We ran HSE on nitrogen on the oxygen site with added hydrogen near the interface of a-Al₂O₃ on a-InGa₃Zn₂O₈ (2.5 angstroms inside the InGa₃Zn₂O₈ (amorphous) from interface 1) (remark: one site in one model; shallow levels aren't counted; the passivant doesn't stay bonded at the defect; includes a wider rearrangement of the stack; a more oxidized form may be more stable) and found that its most stable defect charge state with the Fermi energy at the amorphous InGa₃Zn₂O₈ valence-band edge is 6 e and its stable defect charge for the Fermi level at the bottom of the conduction band of amorphous InGa₃Zn₂O₈ is 0.00 e.
We ran HSE on a vacant Si site near the boundary between Si₂N₂O and a Si(001) substrate (5.2 Å into the Si from interface 1, at a site bonded to 4 Si) (remark: one site in one model) and found that its M_tot (spin) for charge state +2 is 0.00 μB and its smallest Si-Si interatomic distance across the vacant site (charge state +2) is 2.83 angstrom.
When vacancy-assisted Re migration in AlCV₂ (P6₃/mmc) (substitutional on the Al site, paired with V_Al) is calculated with RPBE on r²SCAN geometries (remark: not checked against measurements), the E_b(solute–vacancy), with E_b > 0 for attraction is -0.06 eV.
When interstitial Ta in α-Al2O3 (R-3c) (charge 0, spin 1/2, about C1 symmetry, nucleus: Al with 5 O at 1.79 to 2.05 Å, 2.31 Å from the atom with the most spin) is calculated with HSE (remark: the isotropic part lacks core polarization), the ²⁷Al isotropic hyperfine coupling constant is -35.5 MHz and the b(²⁷Al) = (A_∥ − A_iso)/2 is 0.62 MHz.
We ran DFT-LDA on Hf₀.₅Zr₀.₅O₂:(Sc,P) in the polar Pca2₁ phase, on 3.12% and 3.12% of cation sites respectively (stress-free boundary conditions, one quasirandom Hf₁₅Zr₁₅ScPO₆₄ simulation cell, whole-cell polarization switching that swaps polar and spacer layers) (remark: not checked against measurements) and found that its reaction energy of polarization switching, E_final − E_initial, without dopant rearrangement is -3.5 meV per formula unit and its spontaneous polarisation along c, taken as half the switched charge is 50.8 μC/cm².
We ran r²SCAN ΔSCF on r²SCAN+rVV10 geometries on a Si atom (in SiH2; bonded to 2 H, and to C and Si of the surface) of reacted SiH2 (turned into CH5Si (with CH3 from the slab, on Si)) on (101) face of alpha-cristobalite SiO₂ with 2.4 O-bound trimethylsilyl groups and 2.4 OH groups per square nanometre (surface concentration Γ = 0.61 nm⁻²) (remark: its lab check passed, but had no case like this; one of several forms of this termination; other products may be lower) and found that its Si 2p3/2 binding energy (referenced to the vacuum level of the adsorbate-free surface, calibrated to one measured line) is 104.77 eV, its Si 2p3/2 binding energy shift relative to the substrate peak is -3.08 eV, its ΔBE_initial(Si 2p3/2) vs. substrate peak is -2.44 eV and its Si 2p3/2 final-state shift vs. the substrate line is -0.64 eV.
We ran r²SCAN on an O atom (bonded to 3 In and 1 Ga; 3.70 Å from the defect) at an O vacancy (charge +2; the missing O was bonded to 2 In and 2 Zn; nearest metals Zn at 2.1 Å, In at 2.2 Å, In at 2.4 Å, Zn at 3.1 Å and In at 3.8 Å) in amorphous multicomponent oxide with In, Ga and Zn cations in a mole ratio of 3:1:1 (remark: not checked against measurements; a learned potential made the glass; without the cell's charged background, about 0.2 eV higher per unit of positive charge; with the core hole its sign may differ) and found that its initial-state ΔBE(O 1s) vs. the O mean in the defect-free film is 0.66 eV and its O 1s binding energy shift in the initial-state approximation, relative to the same atom without the defect is 0.14 eV.
We ran detailed balance with unit sticking on optB88-vdW//rev-vdW-DF2 on adsorbed cyclo-CH₂CH₂CH₂CH₂CH₂ on the (100) surface of rhodium (remark: the same calculation in rev-vdW-DF2 missed its lab check on binding energies) and found that its base-10 logarithm of the desorption rate constant in s⁻¹ at 200 °C is 8.1, its base-10 logarithm of the desorption rate constant in s⁻¹ at 300 °C is 9.5 and its base-10 logarithm of the desorption rate constant in s⁻¹ at 400 °C is 10.4.
We ran r²SCAN+rVV10 on one Cl2 molecule in amorphous Si₃₆O₇₅H₆ cell representing SiO₂ with one OH per six silicon atoms (at one supercell's bottleneck, with a closest Cl–H contact of 2.75 Å and its centre 2.2 Å from the nearest atom of the empty host) (remark: not checked against measurements; the glass is a bond-switching model) and found that its percolation barrier for permeation through the glass, measured from the free gas is 0.64 eV, its diffusion energy barrier ΔE_diff (top of the easiest pathway through the glass, with the lowest-energy site as zero) is 1.27 eV and its zero-point energy correction to the permeation barrier is 0.04 eV.
We ran LAK on r²SCAN geometries on a Zn atom (bonded to 4 O at 1.97 to 2.04 Å) in amorphous In-Zn oxide (In:Zn = 1:5) (defect-free, quenched sample 3) (remark: such values missed their lab check; a learned potential made the glass) and found that its C_Q(⁶⁷Zn) is 20.7 MHz.
We ran ωB97M-V/SMD//B3LYP-D4 on Y–O bond cleavage in YF₂(H₂O)-OY(OH)₂(H₂O) (a cluster model of Y₂O₃) by HF₂⁻ in aqueous solution (explicit solvation by 3 further H2O, 1 mol dm⁻³ etchant, mechanism in which the metal first coordinates the new ligand) (remark: this method missed its lab check; includes the metal's uptake of water; the metal may hold too few waters; forms with a further bridge, which can be much lower, were left out) and found that its ΔG_TS2 relative to the free reactants (Y-F bond forming, T = 25 °C) is -108.5 kJ/mol and its free energy at 25 °C of the third activated complex (cleavage of the Y-O bond) with the separated reactants taken as zero is -115.7 kJ/mol.
We ran r²SCAN on an O atom (bonded to 1 In, 1 Ga and 1 Zn; 2.91 Å from the defect) at interstitial H (charge -1; as H on metal; nearest metals Zn at 1.7 Å, In at 2.0 Å, In at 2.8 Å, Zn at 3.1 Å and Ga at 3.4 Å) in amorphous multicomponent oxide with In, Ga and Zn cations in a mole ratio of 1:1:2 (remark: not checked against measurements; a learned potential made the glass; usually not the lowest form at this charge; without the cell's charged background, about 0.2 eV higher per unit of positive charge; with the core hole its sign may differ) and found that its initial-state ΔBE(O 1s) vs. the O mean in the defect-free film is -0.23 eV and its O 1s binding energy shift in the initial-state approximation, relative to the same atom without the defect is -0.06 eV.
We ran ωB97X-D3(BJ) on gaseous PtH(CH2CHCH2)2Br and found that its electric dipole moment is 5.04 D.
We ran r²SCAN on interfacial diffusion of Ru along the N-terminated Rh(111)–TiN(111) coincidence boundary (16:13 supercell match, relative rotation 13.9°, with the strain (-0.4% and -0.4%) applied to TiN) (remark: this method missed its lab check; an idealized interface; not relaxed in its magnetic state) and found that its activation energy in the easiest direction minus the bulk value is -1.52 eV and its Q_gb,min − Q_bulk + E_seg is -1.64 eV.
We ran r²SCAN on a free-standing (112̄0) slab, 0.63 nm thick, of Al₃Pd₂ (P3̄m1) (thickness of 3 atomic planes) and found that its relaxed interlayer distance between layers 1 and 2 from the top is 2.046 angstrom and its relaxed interlayer distance between layers 2 and 3 from the top is 2.046 angstrom.
We ran ωB97M-V/SMD//B3LYP-D4 on the Ti-O bond-breaking step in wet etching of TiO₂ (modeled by the Ti(OH)₂F-OTi(OH)₃ cluster) by liquid water (hydrolyzed in pure water, 3 more waters included explicitly) (remark: this method missed its lab check; the metal has fewer neighbors than in many solids, so may react far more easily than its film; the metal may hold too few waters; ωB97M-V's barriers on metals are below measured ones; forms with a further bridge, which can be much lower, were left out) and found that its gas-phase electronic contribution to ΔG‡ at 25 °C is 80.7 kJ/mol, its implicit-solvent correction to the activation free energy at 25 °C is -40.2 kJ/mol, its vibrational zero-point term in the activation Gibbs energy at T = 25 °C is -0.3 kJ/mol, its ΔH‡_thermal (25 °C, excl. ZPE) is -2.4 kJ/mol and its contribution of the entropy of activation to ΔG‡ at 25 °C (−TΔS‡) is 4.2 kJ/mol.
We ran HSE06-D3(BJ)//r²SCAN+rVV10 with a CCSD(T) cluster correction on the etch step (*C)3CH + NF2(g) → (*C)3C• + NHF2(g) (NF2• taking H) on diamond(111) with one H on each top C atom (periodic slab with a lateral area of 0.88 nm²) (remark: this method missed its lab check on barriers; semilocal DFT tends to lower or remove radicals' barriers) and found that its transition-state energy relative to the separated reactants is 1.09 eV and its reverse barrier from the adsorbed products is 0.25 eV.
We ran RPBE//r²SCAN+rVV10 on the reaction P (second layer) + Si (top layer) → P (top layer) + Si (second layer) (direct exchange between the top two layers; the two bonded atoms swap places directly, with no adatom or vacancy to help) on biaxially strained (+1.5%) clean Si(001)-(2×1) (2.44 nm² slab cell) (remark: not checked against measurements; a bare dimer is flat rather than buckled in some state; a higher saddle may lie on the way; its electronic state is in doubt; on this stretched face a flat dimer may be lower) and found that its E_a,fwd, largest local-minimum-to-saddle rise is 1.35 eV and its reverse barrier (largest rise from a minimum to a saddle) is 1.96 eV.
We ran harmonic transition-state theory on r²SCAN+rVV10//rev-vdW-DF2 on the reaction CH3OH* → CH3* + OH* on Mo(321) precovered with 6.3 Br per nm² (1.11 nm² cell) (remark: the same calculation in rev-vdW-DF2 missed its lab check on clean surfaces' barriers; a structure isn't fully relaxed; the layer rearranges into a higher form than its reference, and a lower one may exist; a lower path, on which other bonds change too, may exist) and found that its log10 k_fwd (s⁻¹) at 200 °C is 6.7, its log10 k_fwd (s⁻¹) at 300 °C is 8.2, its log10 k_fwd (s⁻¹) at 400 °C is 9.3 and its log10 of the reverse rate constant in s⁻¹ at 300 °C, per site at unit coverages is -6.7.
We ran r²SCAN+rVV10 on a Pt atom (in C8H12Pt; bonded to 3 C, and to N of the surface) of reacted Pt(MeCp)Me3 (split into C9H15Pt (on N and Si) and H (on N)) on bare (0001) face of beta-Si₃N₄ (surface concentration Γ = 0.67 nm⁻²) (remark: the surface is metastable, as it has a lower form; other products may be lower) and found that its Pt-C bond length (min) is 2.00 angstrom, its distance from Pt to its farthest bonded C neighbor is 2.21 angstrom, its bond length between adsorbate Pt and surface N is 2.16 angstrom and its vertical position with respect to the top non-H surface atom prior to adsorption is 1.8 angstrom.
We ran PBEsol on HSE06 geometries on a Si dangling bond (backed by three Si, a model of the Pb1 centre) with added F (charge 0; 0.4 Å into the Si from the interface; nearest its centre are F at 0.8 Å, Si at 0.8 Å and Si at 2.6 Å) in a stack of Si(001)–Si₄O₅N₂ interface (remark: atoms' shifts narrowly missed their lab check; one small model of the interface) and found that its initial-state Si 2p XPS shift produced by the defect at a single atomic site 3.6 Å from its center is 0.04 eV, its initial-state Si 2p XPS shift produced by the defect at a single atomic site 3.8 Å from its center is -0.08 eV, its initial-state O 1s XPS shift produced by the defect at a single atomic site 3.9 Å from its center is 0.06 eV, its initial-state Si 2p XPS shift produced by the defect at a single atomic site 4.0 Å from its center is -0.08 eV, its initial-state Si 2p XPS shift produced by the defect at a single atomic site 4.1 Å from its center is 0.06 eV and its initial-state Si 2p XPS shift produced by the defect at a single atomic site 4.2 Å from its center is 0.04 eV.
We ran r²SCAN on a single Ni interstitial in amorphous sp² BN (q = 0, average of the lowest-energy sites of the cells) (remark: this method missed its lab check; the glass is a bond-switching model) and found that its nearest-neighbour distance from Ni is 1.89 angstrom.
We ran r²SCAN+rVV10 on an unsupported 6-cation-layer Hf₀.₅Zr₀.₅O₂ (001) slab cleaved from the antipolar Pbca phase (hkl referred to a 10.0×5.2×5.1 Å cell, Hf/Zr alternating planes, clean surfaces, 2 Gd substituting Hf and 1 O vacancy per 53 Å², dopants in the topmost cation layer) (remark: not checked against measurements; includes a lasting rearrangement of the host; the k-mesh can miss a band edge; 4f levels left out) and found that its IP (surface near the dopants) is 6.80 eV, its far-side ionization potential (IP) is 6.97 eV, its electron affinity of the surface near the dopants is 2.92 eV, its electron affinity of the far surface is 3.09 eV and its computed VBM–CBM gap (counting any surface states) is 3.9 eV.
We ran r²SCAN+rVV10 on rev-vdW-DF2 geometries on an ordered monolayer of the carboxylic acid C19H38O2 (R-COOH → RCOO* + ½ H2, R = octadecyl) on clean Pd(111) (3.81 × 10¹⁴ molecules/cm², 1 per cell) (remark: this kind of calculation missed its lab check; r2SCAN+rVV10's magnetism here may be an artefact; such changes were mostly too negative) and found that its work function shift ΔΦ on coating is -1.00 eV.
When Al₃Sc (Pm3̄m) (L1_2 structure, under hydrostatic tension) is calculated with GGA-PBEsol, the stress under hydrostatic tension at 0.8% mean linear strain is 2.07 GPa, the stress under hydrostatic tension at 2% mean linear strain is 4.82 GPa, the stress under hydrostatic tension at 4% mean linear strain is 8.45 GPa, the stress under hydrostatic tension at 6% mean linear strain is 11.1 GPa, the stress under hydrostatic tension at 8% mean linear strain is 12.9 GPa and the stress under hydrostatic tension at 10% mean linear strain is 14.1 GPa.
When an interstitial Fe atom (Feᵢ) in cubic In₂O₃ (q = +2, 4 unpaired spins) is calculated with r²SCAN + T-matrix (remark: not checked against measurements; the defect's scattering is probably a little low; a charged defect's resonance can depend on the cell's size; leaves out scattering by the defect's spin or reorientation; rough, as an atom is too loosely held to be harmonic), the ν_res, lowest resonant scattering frequency of phonons, sharp or broad, from phase shifts is 0.82 THz.
We ran r²SCAN ΔSCF on HSE06 geometries on an In atom (bonded to 5 O at 2.06 to 2.32 Å and 1 N at 2.30 Å; bonded to the added N; 2.0 Å into the amorphous InGa3Zn2O8 from the interface) at an O vacancy with added N (charge +3; spin moment 2 μB; 0.1 Å into the amorphous HfO2 from the interface) in a stack of a-HfO₂/a-InGa₃Zn₂O₈ stack (remark: atoms' shifts narrowly missed their lab check; one small model of the interface; the mean of any spin-split line; includes a wider rearrangement of the stack; atoms move off their sites) and found that its In 3d core-level shift with respect to the mean binding energy in the interior of a-InGa₃Zn₂O₈ without the defect is 0.56 eV.
We ran GGA-PBEsol on non-crystalline Ta₇₂N₁₈O₁₀ (formed by rapid cooling of the melt) (remark: a learned potential made the glass) and found that its O-to-closest-O separation (typ.) is 2.54 angstrom, its typical distance from O to its nearest N neighbor is 2.80 angstrom, its typical distance from O to its nearest Ta neighbor is 2.05 angstrom, its N-to-closest-N separation (typ.) is 3.07 angstrom, its typical distance from N to its nearest Ta neighbor is 2.07 angstrom and its Ta-to-closest-Ta separation (typ.) is 2.76 angstrom.
When a C atom (in C2H6Ga; bonded to 3 H and Ga; one of 2 alike) of the adsorbed product of the step O-H* + GaMe3 → O-GaMe2* + CH4 on hydroxylated (001) face of anatase-phase TiO₂ bearing 4.7 terminal OH groups per square nanometer (surface concentration Γ = 0.78 nm⁻²) is calculated with r²SCAN ΔSCF on r²SCAN+rVV10 geometries (remark: its lab check passed, but had no case like this; the real surface's full reconstruction is left out; the product may have lower forms), the C 1s binding energy (referenced to the vacuum level of the adsorbate-free surface, calibrated to one measured line) is 288.64 eV.
When IrCp(CO)2 adsorbed on Ir(100) is calculated with r²SCAN+rVV10//rev-vdW-DF2 (remark: the same calculation in rev-vdW-DF2 missed its lab check on binding energies; an adsorbate's ring lies on the surface, and has nearly left its metal), the G_ads (harmonic), 10 Pa, 200 °C is -3.83 eV, the G_ads (harmonic), 10 Pa, 300 °C is -3.52 eV and the G_ads (harmonic), 10 Pa, 400 °C is -3.22 eV.
When the reaction O-H* + InCp → O-In* + CpH (first ligand exchange) on hydroxylated rutile SnO₂(110) with 4.7 terminal and 4.7 bridging OH groups per nm² (1.29 nm² slab cell) is calculated with rev-vdW-DF2//r²SCAN+rVV10 (remark: not checked against measurements; a bond of the adsorbed molecule has already changed; sensitive to the slab's thickness), the adsorption energy of the reactant before it reacts (negative values mean binding) is -1.55 eV.
When Be on Si's site next to Mg on Si's site in 4H-SiC (P63mc) (4H polytype, charge 0, spin 1, on the hexagonal site of Si and the hexagonal site of Si, about C1 symmetry, nucleus: C with 3 Si at 1.85 to 1.87 Å and 1 Mg at 2.13 Å, with the most spin, mean of 2 alike) is calculated with HSE (remark: may be spin-contaminated), the isotropic ¹³C hyperfine coupling constant is 20.0 MHz, the dipolar part of the ¹³C hyperfine interaction, (A∥ − A_iso)/2 is 22.4 MHz, the spin density integrated over the atom's Voronoi cell is 0.479 electrons, the net s-electron spin within the atom's projector augmented-wave sphere is 0.014 electrons and the spin-up minus spin-down p occupation in the atom's PAW sphere is 0.260 electrons.